Calculated properties

[transition-state theory on r²SCAN+rVV10] a single Cu adatom at an A step (with a square microfacet), with Ge in every second site of its edge, of Cu(111) (remark: this method missed its lab check on barriers; the added element's arrangement is assumed; the prefactor is assumed, and may be tenfold off; only a scale, as the barrier is under 3 kT): push-out rate per path for descending the step at 400 °C = 1.2e+11 s⁻¹
[transition-state theory on r²SCAN+rVV10 with PBEsol's prefactor] a single Ru adatom at a close-packed step of Rh(100) (remark: this method missed its lab check on barriers; the program warned about an electronic state; functionals disagree on its spin; the slab's magnetism may be an artefact; the prefactor is assumed, and may be tenfold off): push-out rate per path for descending the step at 25 °C = 0.00057 s⁻¹, push-out rate per path for descending the step at 100 °C = 0.82 s⁻¹, push-out rate per path for descending the step at 250 °C = 3200 s⁻¹, push-out rate per path for descending the step at 400 °C = 320000 s⁻¹
[transition-state theory on r²SCAN+rVV10] a single Ir adatom at an A step (with a square microfacet), with Ag in every second site of its edge, of Ir(111) (remark: this method missed its lab check on barriers; the adatom is metastable, as it's lower once it enters or rearranges the surface; the added element's arrangement is assumed; the prefactor is assumed, and may be tenfold off): push-out rate per path for descending the step at 25 °C = 42000 s⁻¹, push-out rate per path for descending the step at 100 °C = 1.6e+06 s⁻¹, push-out rate per path for descending the step at 250 °C = 1e+08 s⁻¹, push-out rate per path for descending the step at 400 °C = 1e+09 s⁻¹
[transition-state theory on PBEsol] a single Ru adatom at an A step (with a square microfacet), with Ge in every third site of its edge, of Ru(0001) (remark: the same calculation in r2SCAN+rVV10 missed its lab check on barriers; functionals disagree on its spin; the added element's arrangement is assumed; the prefactor is assumed, and may be tenfold off): push-out rate per path for descending the step at 25 °C = 410000 s⁻¹, push-out rate per path for descending the step at 100 °C = 9.9e+06 s⁻¹, push-out rate per path for descending the step at 250 °C = 3.8e+08 s⁻¹, push-out rate per path for descending the step at 400 °C = 2.8e+09 s⁻¹
[transition-state theory on r²SCAN+rVV10] single Al adatom at a close-packed step of Mo(110) (remark: this method missed its lab check on barriers; the slab's magnetism may be an artefact; the prefactor is assumed, and may be tenfold off): push-out rate per path for descending the step at 25 °C = 1.8e-06 s⁻¹, push-out rate per path for descending the step at 100 °C = 0.0090 s⁻¹, push-out rate per path for descending the step at 250 °C = 150 s⁻¹, push-out rate per path for descending the step at 400 °C = 31000 s⁻¹
[transition-state theory on RPBE with r²SCAN+rVV10's prefactor] single Al adatom at an A-type step on Al(111) with Si in every other edge site (remark: the same calculation in r2SCAN+rVV10 missed its lab check on barriers; the adatom is metastable, as it's lower once it enters or rearranges the surface; the added element's arrangement is assumed; the prefactor is assumed, and may be tenfold off; only a scale, as the barrier is under 3 kT): push-out rate per path for descending the step at 25 °C = 1.2e+12 s⁻¹, push-out rate per path for descending the step at 100 °C = 1.5e+12 s⁻¹, push-out rate per path for descending the step at 250 °C = 1.9e+12 s⁻¹, push-out rate per path for descending the step at 400 °C = 2.1e+12 s⁻¹
[transition-state theory on RPBE] isolated Ru adatom at the A-type step (square microfacet) of Ni(111) (remark: the same calculation in r2SCAN+rVV10 missed its lab check on barriers; the prefactor is assumed, and may be tenfold off; only a scale, as the barrier is under 3 kT): push-out rate per path for descending the step at 250 °C = 1.6e+11 s⁻¹, push-out rate per path for descending the step at 400 °C = 2.8e+11 s⁻¹